Computed values

When IrNiPtTi (Pmmm) is calculated with optB88-vdW, the density of states within about 0.2 eV of the Fermi level is 0.809 states/eV per atom and the mean Fermi velocity is 2.765 10⁵ m/s.
We ran r²SCAN on vanadium diboride (R-3m) (uniaxial strain ε = -1.6% along [0001]) and found that its density of states within about 0.2 eV of the Fermi level is 0.177 states/eV per atom, its energy relative to the unstrained cell is 4.115 meV/atom and its uniaxial stress, positive in tension is -10.11 GPa.
We ran r²SCAN-L on Cu3Zr (P63/mmc) and found that its density of states within about 0.2 eV of the Fermi level is 0.765 states/eV per atom.
When Au2BiCu2Sn (I4mm) is calculated with LDA, the density of states within about 0.2 eV of the Fermi level is 0.321 states/eV per atom.
When ordered Ba0.5Sr1.5Zn (P4mm) (uniaxial strain ε = +1% along [001]) is calculated with GGA-PBEsol, the density of states within about 0.2 eV of the Fermi level is 0.814 states/eV per atom, the energy relative to the unstrained cell is 0.378 meV/atom and the uniaxial stress, positive in tension is 0.305 GPa.
When Cr3Rh (Pm-3m) is calculated with LDA+SOC, the density of states within about 0.2 eV of the Fermi level is 1.437 states/eV per atom.
When CMo2N2Zr (I4mm) is calculated with LDA, the density of states within about 0.2 eV of the Fermi level is 0.423 states/eV per atom.
We ran WC on Al5CoRh4 (P4/m) and found that its density of states within about 0.2 eV of the Fermi level is 0.325 states/eV per atom.
We ran GGA-PBEsol on AlPt (P4/mmm) and found that its density of states within about 0.2 eV of the Fermi level is 0.335 states/eV per atom.
We ran PBEsol+D3(BJ) on CGe2PbSi2 (P3m1) (biaxial ε_∥ = +3%, (11-20) plane) and found that its density of states within about 0.2 eV of the Fermi level is 0.088 states/eV per atom, its energy relative to the unstrained cell is 19.50 meV/atom and its mean in-plane stress, positive in tension is 4.959 GPa.
When C4HfNbTi2 (P4mm) is calculated with OFR2, the density of states within about 0.2 eV of the Fermi level is 0.241 states/eV per atom.
We ran HSE on Ta2Li (P21/m) (at 20 GPa) and found that its density of states within about 0.2 eV of the Fermi level is 0.595 states/eV per atom.